{"compound": "Ba₄PbAt₄", "system": "film, in (001) orientation,, ≈11-Å-thick layer with the outermost At substituted by Br, indices in the ordered crystal's lattice basis", "method": "TASK", "calculated band gap [eV]": 1.4}
{"compound": "La₃Pd (1 0 0)", "space_group": "Pnma", "system": "film thickness 7.2 Å", "method": "HISS", "calculated band gap [eV]": 0.0}
{"compound": "La4Br5Cl", "space_group": "C2/m", "system": "(010) surface, 8.0 Å film", "method": "WC", "calculated band gap [eV]": 0.0}
{"compound": "CsIrS₂ (112̄0)", "space_group": "P6₃/mmc", "system": "film thickness 7.5 Å", "method": "DFT-HSE06", "calculated band gap [eV]": 1.5}
{"compound": "La₂Pt₂SbP (112̄0)", "space_group": "P3m1", "system": "film thickness 8.8 Å", "method": "r2SCAN+SOC", "calculated band gap [eV]": 0.2}
{"compound": "BaBi₂", "space_group": "I4₁/amd", "method": "rev-vdW-DF2", "calculated band gap [eV]": 0.0}
{"compound": "Ag₂CuZn₃ (0 1 0)", "space_group": "Cmmm", "system": "film thickness 6.3 Å", "method": "HSE12", "calculated band gap [eV]": 0.0}
{"compound": "MgCd3SSe3", "space_group": "Cm", "system": "(010) surface, 6.4 Å film", "method": "DFT-HSE06", "calculated band gap [eV]": 2.9}
{"compound": "Ru₂Rh (101̄1)", "space_group": "P3̄m1", "system": "film thickness 9.2 Å", "method": "DFT-PBEsol", "calculated band gap [eV]": 0.0}
{"compound": "GaAl₂Sb₃", "space_group": "Cc", "method": "DFT-r2SCAN", "calculated band gap [eV]": 1.3}
{"compound": "RhCu₃Ga₃ (0001)", "space_group": "P6₃/m", "system": "film thickness 10.3 Å", "method": "DFT-HSE06", "calculated band gap [eV]": 0.0}
{"compound": "LuPb₂ (1 0 0)", "space_group": "I4/mmm", "system": "film thickness 9.6 Å", "method": "DFT-r2SCAN", "calculated band gap [eV]": 0.0}
{"compound": "IrNiCuAl", "system": "film, in (110) orientation,, ≈8 Å thick, Al → Pt substitution at the outermost Al sites", "method": "DFT-PBEsol", "calculated band gap [eV]": 0.0}
{"compound": "Hf4SiP", "space_group": "P4/mcc", "system": "(101) surface, 8.1 Å film", "method": "DFT-HSE06", "calculated band gap [eV]": 0.0}
{"compound": "SrPdAuAs₂", "space_group": "P4/nmm", "method": "vdW-DF3-opt1", "calculated band gap [eV]": 0.0}
{"compound": "AuCu₂GaTe₄", "space_group": "Amm2", "method": "DFT-HSE06", "calculated band gap [eV]": 0.0}
{"compound": "Mg₆Pd₂Cu (112̄0)", "space_group": "P3̄m1", "system": "film thickness 6.9 Å", "method": "HSE12s", "calculated band gap [eV]": 0.0}
{"compound": "FeNb2O6", "space_group": "C2/m", "system": "(010) surface, 3.7 Å film", "method": "r2SCAN+rVV10", "calculated band gap [eV]": 0.6, "experiment": "bulk FeNb2O6 (columbite, Pbcn): optical gap 2.08 eV (Fe2+ to Nb5+ charge-transfer transition)"}
{"compound": "Zr₂N₂O (1 0 0)", "space_group": "I4/mmm", "system": "film thickness 10.0 Å", "method": "DFT-r2SCAN", "calculated band gap [eV]": 2.4}
{"compound": "Y₂CuAl₃ (101̄0)", "space_group": "P6₃/mmc", "system": "film thickness 14.3 Å", "method": "DFT-HSE06", "calculated band gap [eV]": 0.0}
{"compound": "Pb₂GeBr₆", "space_group": "C2/m", "method": "r2SCAN+rVV10+SOC", "calculated band gap [eV]": 2.2}
{"compound": "Cu₅P₂ (0 1 0)", "space_group": "Ibam", "system": "film thickness 11.1 Å", "method": "r2SCAN+D3(BJ)-ATM", "calculated band gap [eV]": 0.0}
{"compound": "SnGeS₂", "space_group": "P2₁/c", "method": "DFT-HSE06", "calculated band gap [eV]": 1.5}
{"compound": "CaP₃", "system": "film, in (110) orientation,, ≈11 Å thick, P → Sb substitution at the outermost P sites", "method": "DFT-HSE06", "calculated band gap [eV]": 0.0}
{"compound": "CdI2-type CaI₂", "space_group": "P3̄m1", "method": "HSE12", "calculated band gap [eV]": 5.1, "experiment": "band gap 6.0 eV"}
{"compound": "Ag₂AlBO₄ (1 0 0)", "space_group": "I4̄", "system": "film thickness 7.2 Å", "method": "DFT-r2SCAN", "calculated band gap [eV]": 1.4}
{"compound": "Sr₂PtAl", "space_group": "R3m", "method": "r2SCAN+SOC", "calculated band gap [eV]": 0.0}
{"compound": "MgNb2C", "space_group": "Cm", "method": "DFT (LDA)", "calculated band gap [eV]": 0.0}
{"compound": "Nb3TiC2Ge2", "space_group": "P3m1", "method": "DFT-r2SCAN", "calculated band gap [eV]": 0.0}
{"compound": "Mg₄IrCu₂", "system": "film, in (0001) orientation,, ~14 Å thick, indexed on the ordered crystal's axes", "method": "DFT-r2SCAN", "calculated band gap [eV]": 0.0}
{"compound": "Co₃PtNi₂", "space_group": "P3m1", "method": "DFT-HSE06", "calculated band gap [eV]": 0.0}
{"compound": "MgCdS₂ (1 0 0)", "space_group": "P4̄m2", "system": "film thickness 6.1 Å", "method": "r2SCAN+D4", "calculated band gap [eV]": 2.7}